* KSnAs (P63mc), neutral point defect Li_i, supercell of 24 atoms: DFT (r2SCAN) maximum host-atom displacement 0.234 Å
* AgInS2 (Pna21), (010) surface, 16.3 Å film: SCAN electron affinity χ 4.8 eV
* ordered GaTe0.25Se0.75 (P3m1): rev-vdW-DF2 calculated largest gap near EF 0.498 eV, calculated E_gap (HOMO-LUMO) 0.498 eV
* PtNiGeSi (P21/m), (010) surface plane, t_film = 7.2 Å: DFT (PBEsol) (remark: doubtful: it includes the strain energy of another functional's geometry) surface formation energy 1.6 J m-2
* ordered Mg0.4Zn0.6O (R-3m), point defect Ag_Zn (site 2 of 2), substituted fraction x = 1/12: DFT (PBE) a-axis lattice constant 3.053 Å, unit-cell parameter c 37.53 Å, mean dopant-site bond length (CN = 6) 2.293 Å, relative change in volume per atom 1.427 %
* InAl2P3 (P3m1), point defect Pb_Al (site 2 of 2), substituted fraction x = 1/8: DFT (LDA) (remark: doubtful: the moment doesn't fit the electron count, so bands are partly filled on this k-mesh) calculated E_gap (HOMO-LUMO) 0.000 eV
* half-Heusler titanium nickel tin, (110) surface plane, t_film = 10.4 Å: DFT (LDA) (remark: doubtful: it includes the strain energy of another functional's geometry) surface formation energy 2.2 J m-2
* SrCuNiAs2 (I-4m2): PET-OMat-S (machine-learned potential) lowest optical phonon frequency at Γ (imaginary shown as negative) 30.87 1/cm
* β-silicon nitride, (0001) surface plane, t_film = 7.3 Å: DFT (LDA) electron affinity χ 4.2 eV [measured: Si3N4 (amorphous): electron affinity = 2 eV]
* YSc2InN4 (I4/mmm), point defect Pb_Sc, substituted fraction x = 1/8: DFT (r2SCAN) a-axis lattice constant 4.705 Å, unit-cell parameter c 9.307 Å, mean dopant-site bond length (CN = 6) 2.485 Å, relative change in volume per atom 2.243 %
* α-germanium monosulfide, ultrathin sheet, 3-layer: GLLB-SC (remark: doubtful) directionally averaged hole effective mass (harmonic mean) 0.722 m_e
* InAlAsSb (R3m), neutral point defect In_As, supercell of 28 atoms: DFT (PBEsol) average DOS within approximately ±0.4 eV of the Fermi level 0.428 states/eV per atom